Q: What does harmonic transition-state theory on rev-vdW-DF2 give for decomposition of adsorbed RhCl(CO)$_2$ to adsorbed RhCl(CO) and adsorbed CO on the Rh(211) surface (remark: this method missed its lab check on barriers; it probably has a faster way to split)?
A: The log10 of the forward rate coefficient in s⁻¹ at 200 °C is 12.2, the log10 of the forward rate coefficient in s⁻¹ at 300 °C is 12.3, the log10 of the forward rate coefficient in s⁻¹ at 400 °C is 12.3, the common logarithm of the rate constant of the back reaction in s⁻¹ per site, at 300 °C and unit coverages is 8.3 and the log10 of the probability of reaction per surface impingement from the gas at 300 °C is 0.0.

Q: What does harmonic transition-state theory on r2SCAN+rVV10//rev-vdW-DF2 give for the reaction HCOOH* → HCOO* + H* on Ni(111) (remark: the same calculation in rev-vdW-DF2 missed its lab check on barriers)?
A: The log10 of the forward rate coefficient in s⁻¹ at 200 °C is 10.8, the log10 of the forward rate coefficient in s⁻¹ at 300 °C is 11.2, the log10 of the forward rate coefficient in s⁻¹ at 400 °C is 11.5, the common logarithm of the rate constant of the back reaction in s⁻¹ per site, at 300 °C and unit coverages is 2.5 and the log10 of the probability of reaction per surface impingement from the gas at 300 °C is 0.0.

Q: What does harmonic transition-state theory on RPBE//rev-vdW-DF2 give for the reaction CH$_3$CH$_2$OH* + Cl* → CH$_3$CH$_2$O* + HCl* on the Ir(111) surface?
A: The lg(k$_f$/s⁻¹) at 200 °C, site-normalised, unit coverages is 2.0, the lg(k$_f$/s⁻¹) at 300 °C, site-normalised, unit coverages is 4.3, the lg(k$_f$/s⁻¹) at 400 °C, site-normalised, unit coverages is 5.9 and the common logarithm of the rate constant of the back reaction in s⁻¹ per site, at 300 °C and unit coverages is 13.1.

Task: estimate the harmonic transition-state theory on optB88-vdW//rev-vdW-DF2 result for the surface reaction CH$_3$CH$_2$C(C)O_ads → CH$_3$CHC(C)O_ads + H_ads on single-crystal Ru(10$\bar{1}$5) (remark: the same calculation in rev-vdW-DF2 missed its lab check on barriers).
Answer: log10 of the forward rate coefficient in s⁻¹ at 200 °C 9.2, log10 of the forward rate coefficient in s⁻¹ at 300 °C 9.8, log10 of the forward rate coefficient in s⁻¹ at 400 °C 10.3 and common logarithm of the rate constant of the back reaction in s⁻¹ per site, at 300 °C and unit coverages 6.2

Q: What does harmonic transition-state theory on RPBE//rev-vdW-DF2 give for the reaction TiBr4* + H* → TiBr3* + HBr* on Si/Ti-terminated C54-TiSi2(131) (axes a < b < c) (remark: probably too high; only an estimate, as no saddle converged)?
A: The lg(k$_f$/s⁻¹) at 200 °C, site-normalised, unit coverages is 5.2, the lg(k$_f$/s⁻¹) at 300 °C, site-normalised, unit coverages is 7.0, the lg(k$_f$/s⁻¹) at 400 °C, site-normalised, unit coverages is 8.2 and the common logarithm of the rate constant of the back reaction in s⁻¹ per site, at 300 °C and unit coverages is 12.5.

Task: estimate the harmonic transition-state theory on rev-vdW-DF2 result for the surface reaction CCHCHC_ads → CCHCC_ads + H_ads on single-crystal Mo(110) (remark: this method missed its lab check on barriers).
Answer: log10 of the forward rate coefficient in s⁻¹ at 200 °C 3.9, log10 of the forward rate coefficient in s⁻¹ at 300 °C 5.5, log10 of the forward rate coefficient in s⁻¹ at 400 °C 6.6 and common logarithm of the rate constant of the back reaction in s⁻¹ per site, at 300 °C and unit coverages 4.2

Task: estimate the harmonic transition-state theory on optB88-vdW//rev-vdW-DF2 result for Al(CH$_2$CHCH$_2$)I$_2$(ads) → AlI$_2$(ads) + CH$_2$CHCH$_2$(ads) on mixed-terminated (Al/Co) CoAl(110) (remark: the same calculation in rev-vdW-DF2 missed its lab check on barriers; an adsorbate has partly split; close to its periodic image, so may depend on the cell's size; only an estimate, as no saddle converged).
Answer: log10 of the forward rate coefficient in s⁻¹ at 200 °C 7.0, log10 of the forward rate coefficient in s⁻¹ at 300 °C 8.2 and log10 of the forward rate coefficient in s⁻¹ at 400 °C 9.0

Task: estimate the harmonic transition-state theory on RPBE//rev-vdW-DF2 result for the reaction Al(hfac)(CH3)* → Al(hfac)* + CH3* on Cu(111) (hfac: hexafluoroacetylacetonate).
Answer: log10 of the forward rate coefficient in s⁻¹ at 200 °C 4.8, log10 of the forward rate coefficient in s⁻¹ at 300 °C 6.1, log10 of the forward rate coefficient in s⁻¹ at 400 °C 7.0 and common logarithm of the rate constant of the back reaction in s⁻¹ per site, at 300 °C and unit coverages 10.0

Task: estimate the harmonic transition-state theory on r2SCAN+rVV10//rev-vdW-DF2 result for the reaction chain-C6* → 2 CCC* on Si-terminated tetragonal WSi2(112) (chain-C6: a chain of bare carbon atoms) (remark: the same calculation in rev-vdW-DF2 missed its lab check on barriers).
Answer: log10 of the forward rate coefficient in s⁻¹ at 200 °C -14.5, log10 of the forward rate coefficient in s⁻¹ at 300 °C -9.5 and log10 of the forward rate coefficient in s⁻¹ at 400 °C -6.0

Q: What does harmonic transition-state theory on rev-vdW-DF2 give for the reaction AlH(N(CH3)3)* → Al(N(CH3)3)* + H* on Al-terminated RuAl(100) (remark: this method missed its lab check on barriers)?
A: The log10 of the forward rate coefficient in s⁻¹ at 200 °C is 4.4, the log10 of the forward rate coefficient in s⁻¹ at 300 °C is 6.0, the log10 of the forward rate coefficient in s⁻¹ at 400 °C is 7.1 and the common logarithm of the rate constant of the back reaction in s⁻¹ per site, at 300 °C and unit coverages is 9.4.

Q: What does harmonic transition-state theory on rev-vdW-DF2 give for the reaction Mo((CH3)3CNH2)N* → MoN* + (CH3)3CNH2* on Mo/N-terminated β-Mo2N(001) (remark: this method missed its lab check on barriers; the saddle has no imaginary mode on a rigid slab; an earlier saddle may be higher; the saddle is mainly another motion than the bond's breaking)?
A: The log10 of the forward rate coefficient in s⁻¹ at 200 °C is 7.2, the log10 of the forward rate coefficient in s⁻¹ at 300 °C is 8.1, the log10 of the forward rate coefficient in s⁻¹ at 400 °C is 8.6 and the common logarithm of the rate constant of the back reaction in s⁻¹ per site, at 300 °C and unit coverages is 10.3.

Q: What does harmonic transition-state theory on r2SCAN+rVV10//rev-vdW-DF2 give for *Hf(NH$_2$)Cl$_4$ → *Hf(NH)Cl$_4$ + *H on the Hf/N-terminated HfN(100) facet (remark: the same calculation in rev-vdW-DF2 missed its lab check on barriers; the program warned about an electronic state)?
A: The log10 of the forward rate coefficient in s⁻¹ at 200 °C is -0.6, the log10 of the forward rate coefficient in s⁻¹ at 300 °C is 1.7, the log10 of the forward rate coefficient in s⁻¹ at 400 °C is 3.4 and the common logarithm of the rate constant of the back reaction in s⁻¹ per site, at 300 °C and unit coverages is -3.8.

Task: estimate the harmonic transition-state theory on r2SCAN+rVV10//rev-vdW-DF2 result for the bond scission of adsorbed CH2CNHC that gives CH2CNC* and H* on cobalt (0001) (remark: the same calculation in rev-vdW-DF2 missed its lab check on barriers).
Answer: log10 of the forward rate coefficient in s⁻¹ at 200 °C 2.1, log10 of the forward rate coefficient in s⁻¹ at 300 °C 4.0, log10 of the forward rate coefficient in s⁻¹ at 400 °C 5.4 and common logarithm of the rate constant of the back reaction in s⁻¹ per site, at 300 °C and unit coverages 2.5

Task: estimate the harmonic transition-state theory on rev-vdW-DF2 result for the reaction SiF4* → SiF3* + F* on Si-terminated hexagonal MoSi2(10-11) (remark: this method missed its lab check on barriers).
Answer: log10 of the forward rate coefficient in s⁻¹ at 200 °C 1.9, log10 of the forward rate coefficient in s⁻¹ at 300 °C 3.6, log10 of the forward rate coefficient in s⁻¹ at 400 °C 4.8, common logarithm of the rate constant of the back reaction in s⁻¹ per site, at 300 °C and unit coverages 1.6 and log10 of the probability of reaction per surface impingement from the gas at 300 °C -9.6

Task: estimate the harmonic transition-state theory on rev-vdW-DF2 result for the reaction SiCHCH2* → CH2CH* + Si* on Al-terminated θ-CuAl2(001) (remark: this method missed its lab check on barriers; the surface itself rearranges).
Answer: log10 of the forward rate coefficient in s⁻¹ at 200 °C 7.4, log10 of the forward rate coefficient in s⁻¹ at 300 °C 8.4, log10 of the forward rate coefficient in s⁻¹ at 400 °C 9.2 and common logarithm of the rate constant of the back reaction in s⁻¹ per site, at 300 °C and unit coverages 0.8

Q: What does harmonic transition-state theory on RPBE//rev-vdW-DF2 give for the reaction IrCp(CO)2* + H* → Ir(CO)2* + CpH* on Si-terminated IrSi(011) (axes b < a < c) (remark: the saddle is only one stage's, and another may be higher; DFT didn't follow the whole path; an earlier saddle may be higher)?
A: The lg(k$_f$/s⁻¹) at 200 °C, site-normalised, unit coverages is 2.8, the lg(k$_f$/s⁻¹) at 300 °C, site-normalised, unit coverages is 4.5, the lg(k$_f$/s⁻¹) at 400 °C, site-normalised, unit coverages is 5.7 and the common logarithm of the rate constant of the back reaction in s⁻¹ per site, at 300 °C and unit coverages is -8.7.

Task: estimate the harmonic transition-state theory on RPBE//rev-vdW-DF2 result for the reaction AlH(CH3CH(CH3)O)* → Al(CH3CH(CH3)O)* + H* on Al-terminated γ-TiAl(110).
Answer: log10 of the forward rate coefficient in s⁻¹ at 200 °C 7.4, log10 of the forward rate coefficient in s⁻¹ at 300 °C 8.4, log10 of the forward rate coefficient in s⁻¹ at 400 °C 9.0 and common logarithm of the rate constant of the back reaction in s⁻¹ per site, at 300 °C and unit coverages 6.6

Task: estimate the harmonic transition-state theory on optB88-vdW//rev-vdW-DF2 result for the reaction SiI2OC(CH3)(CHC(CH3)(O))* → acac* + SiI2* on Ru/Si-terminated CsCl-type RuSi(110) (acac: acetylacetonate) (remark: the same calculation in rev-vdW-DF2 missed its lab check on barriers).
Answer: log10 of the forward rate coefficient in s⁻¹ at 200 °C 2.4, log10 of the forward rate coefficient in s⁻¹ at 300 °C 4.2, log10 of the forward rate coefficient in s⁻¹ at 400 °C 5.4 and common logarithm of the rate constant of the back reaction in s⁻¹ per site, at 300 °C and unit coverages 9.8

Q: What does harmonic transition-state theory on RPBE//rev-vdW-DF2 give for the reaction CH3CH(CH3)NCHC* → CH3C(CH3)NCHC* + H* on Si-terminated CoSi2(111)?
A: The log10 of the forward rate coefficient in s⁻¹ at 200 °C is -1.2, the log10 of the forward rate coefficient in s⁻¹ at 300 °C is 1.2, the log10 of the forward rate coefficient in s⁻¹ at 400 °C is 3.0 and the common logarithm of the rate constant of the back reaction in s⁻¹ per site, at 300 °C and unit coverages is 3.0.

Task: estimate the harmonic transition-state theory on optB88-vdW//rev-vdW-DF2 result for Al(C$_2$H$_5$)Br(ads) → Al(C$_2$H$_5$)(ads) + Br(ads) on Al-terminated Al$_3$Ti(110) (remark: the same calculation in rev-vdW-DF2 missed its lab check on barriers).
Answer: log10 of the forward rate coefficient in s⁻¹ at 200 °C 10.8, log10 of the forward rate coefficient in s⁻¹ at 300 °C 11.1, log10 of the forward rate coefficient in s⁻¹ at 400 °C 11.3 and common logarithm of the rate constant of the back reaction in s⁻¹ per site, at 300 °C and unit coverages 12.6

Task: estimate the harmonic transition-state theory on RPBE//rev-vdW-DF2 result for the elementary step *HI → *H + *I on the Al-terminated (110) surface of Al$_3$Ta (remark: no saddle, as the path falls straight to the products).
Answer: log10 of the forward rate coefficient in s⁻¹ at 200 °C 12.9, log10 of the forward rate coefficient in s⁻¹ at 300 °C 12.9, log10 of the forward rate coefficient in s⁻¹ at 400 °C 12.9, common logarithm of the rate constant of the back reaction in s⁻¹ per site, at 300 °C and unit coverages 2.0 and log10 of the probability of reaction per surface impingement from the gas at 300 °C -2.0

Task: estimate the harmonic transition-state theory on optB88-vdW//rev-vdW-DF2 result for the reaction Ir(CH3C(O)CHC(CH2)O)(acac)2* → Ir(acac)2* + CH3C(O)CHC(CH2)O* on Al/Ir-terminated IrAl(110) (acac: acetylacetonate) (remark: the same calculation in rev-vdW-DF2 missed its lab check on barriers; the barrier may be far too high, as the path may not begin at the reactant's lowest pose; only an estimate, as no saddle converged).
Answer: log10 of the forward rate coefficient in s⁻¹ at 200 °C 13.0, log10 of the forward rate coefficient in s⁻¹ at 300 °C 13.1, log10 of the forward rate coefficient in s⁻¹ at 400 °C 13.1 and common logarithm of the rate constant of the back reaction in s⁻¹ per site, at 300 °C and unit coverages 2.5